Calculated properties

Q: What does PBEsol give for Sn substituting for Mn in MnZnS2 (P3m1) (1 in 9) (remark: not the ground state)?
A: The total spin magnetic moment of the cell is 40 μ_B and the largest atomic spin magnetic moment is 4.196 μ_B.

Q: What does PBEsol give for the point defect V_Ge^0 (site 1 of 2) in Pt2Ge (platinum germanide) (P31m) (cell size N_atoms = 27)?
A: The average outward displacement of the defect's nearest neighbors is -0.098 angstrom and the maximum host-atom displacement Δr_max is 0.608 angstrom.

Q: What does PBEsol give for the (010) surface of PtPdGe2 (Pmn21) (11.6 Å film)?
A: The electronic density of states near the Fermi level (within about 0.2 eV) is 0.355 states/eV per atom.

Q: What does r2SCAN give for CuInSn2O6 (copper indium tin oxide) (R3)?
A: The E_form is -1.58 eV/atom.

Q: What does PBE give for the (11-20) surface of Mg3ZnO4 (magnesium zinc oxide) (P3m1) (8.2-Å-thick slab)?
A: The IP is 5.43 eV.

Q: What does r2SCAN+D3(BJ) give for Bi substituting for Zn (site 2 of 4) in MgZn4SSe4 (R3m) (1 in 12) (remark: doubtful: it includes the strain energy of another functional's geometry)?
A: The ΔE_sub is 2.51 eV.

Measurements on Pt (Fm-3m) find a mean surface energy of 2.28 J/m² (at the melting point).
Q: What does MEAM (force field) give for the (111) surface of Pt (Fm-3m) (15.9 Å film)?
A: The E_surf is 1.71 J/m^2.

Experiment gives GaAsO4 (P3121) a formation enthalpy of -240.6 kcal/mol, or -1.739 eV/atom (298 K).
Task: estimate the PBEsol result for alpha-quartz-type GaAsO4 (P3121).
Answer: E_form -1.53 eV/atom

Task: estimate the PBE result for As1 P1 Ta2 (010) (Imm2) (6.8-Å-thick slab).
Answer: mean nearest-neighbour distance 2.523 angstrom, vertical distance between the film's topmost and bottommost nuclei 5.678 angstrom and minimum atomic pair distance r_min 2.484 angstrom

Q: What does WC give for the (110) surface of Fe2PtNi intermetallic (Pmmm) (6.4-Å-thick slab)?
A: The electronic density of states near the Fermi level (within about 0.2 eV) is 0.903 states/eV per atom, the spin polarization around the Fermi energy is -63.48 % and the largest atomic spin magnetic moment is 2.996 μ_B.

Q: What does PBE give for the (001) surface of CrSi (chromium silicide) (P2_13) (11.4-Å-thick slab) (remark: doubtful: it includes the strain energy of another functional's geometry)?
A: The E_surf is 2.21 J/m^2.

Q: What does PET-OMat-S (machine-learned potential) give for the point defect V_As^0 (site 1 of 6) in GaAl2As3 (gallium aluminum arsenide) (Cm) (pure-element reservoirs, 36-atom supercell)?
A: The formation energy E_f is 3.50 eV.

Q: What does PBE give for a neutral Ag vacancy in Mg2AgCuSb2 (R3m) (24-atom cell)?
A: The electronic density of states near the Fermi level (within about 0.4 eV) is 0.189 states/eV per atom.

Task: estimate the r2SCAN result for C2 Ge1 Si2 Sn1 (010) (Cm) (5.2-Å-thick slab) (remark: doubtful: it includes the strain energy of another functional's geometry).
Answer: E_surf 1.50 J/m^2

Q: What does PBE give for the point defect Zr_Hf (next to 6 N) in C2 Hf3 N2 Ta1 (R-3m) (sublattice concentration 1/12)?
A: The electronic density of states near the Fermi level (within about 0.4 eV) is 0.285 states/eV per atom.

Q: What does PBE give for a (0001) thin film of FeCo2 intermetallic (thickness ≈ 12 Å, indexed as {111} in the underlying cubic cell, Pt substituted for the outermost Co)?
A: The net magnetization is 1.54 μB/atom.

Q: What does PBEsol give for zinc-blende GaSb (110) (F-43m) (11.0-Å-thick slab) (remark: doubtful: it includes the strain energy of another functional's geometry)?
A: The E_surf is 0.58 J/m^2.

Q: What does LDA give for the point defect Ge_Si (10-fold site) in CoNiSi4 (cobalt nickel silicide) (R-3m) (sublattice concentration 1/16) (remark: doubtful: it includes the strain energy of another functional's geometry)?
A: The ΔE_sub is 0.78 eV.

Q: What does LDA give for the (110) surface of L10 CoNi (P4/mmm) (3.4 Å film)?
A: The E_surf is 3.40 J/m^2.

Task: estimate the rev-vdW-DF2 result for MoWReS6 (molybdenum tungsten rhenium sulfide) (Cm) (remark: doubtful).
Answer: electronic density of states near the Fermi level (within about 0.4 eV) 0.430 states/eV per atom

Task: estimate the PET-OMAD-S (machine-learned potential) result for the (11-20) surface of wurtzite SiGe (P63mc) (5.9 Å film, hydrogen-capped).
Answer: surface formation energy with respect to the bulk and H2 molecules 0.226 J/m^2

Task: estimate the PBEsol result for the point defect N_O in rhombohedral BaTiO3 (N doping level: 4.76%).
Answer: total spin magnetic moment of the cell 1 μ_B and largest atomic spin magnetic moment 0.525 μ_B

Task: estimate the PBEsol result for the point defect V_La^0 (next to 2 Al, 8 La and 2 Mg) in MgLa6Al intermetallic (P4/mmm) (pure-element reservoirs, 32-atom supercell).
Answer: formation energy E_f 1.39 eV

Task: estimate the PBE result for Ge1 O4 Si1 (100) (P2_1) (4.4-Å-thick slab).
Answer: computed smallest direct gap 4.251 eV